Computed values

We ran DFT (PBEsol) on ordered Cs₀.₇₅Rb₁.₂₅S in #6 and found that its static dielectric constant is 10.0.
We ran DFT (PBEsol) on Cs₂ScAlTe₄ in #5 and found that its static dielectric constant is 8.6.
We ran DFT (PBEsol) on Ga4AlN5 in I-4 and found that its static dielectric constant is 10.0.
We ran r²SCAN+D3(BJ) on ScGaAl₂O₆ in #160 and found that its static dielectric constant is 15.5.